First-principles data

compound	space group	method	remark	magnetic moment [μB per atom]
CrAuAg$_{2}$S$_{4}$	Pbam	DFT (r2SCAN)	-	0.00
BaAg2S2	Pnma	HSE06+D3	-	0.00
Hg$_{5}$Ta$_{4}$Dy	Cmmm	DFT (r2SCAN)	4f moments left out	0.00
MgNd$_{2}$O$_{3}$	Immm	DFT (PBEsol)	4f moments left out	0.00
Tm$_{4}$S$_{3}$	Pm$\bar{3}$m	DFT (r2SCAN)	4f moments left out	0.00
OsCrPb$_{2}$O$_{6}$	R$\bar{3}$	r2SCAN+U	-	0.00
AlNbO4	I41md	DFT (r2SCAN)	-	0.00
Ga$_{3}$In$_{2}$O$_{6}$N	P3m1	DFT (r2SCAN)	-	0.00
Ta$_{6}$O	C2/c	DFT (r2SCAN)	-	0.00
ScSeS	P$\bar{1}$	DFT (r2SCAN)	-	0.00
boron oxide	Pbcn	HSEsol	-	0.00
orthorhombic CaTa3ON5	Ama2	hybrid DFT (HSE06)	-	0.00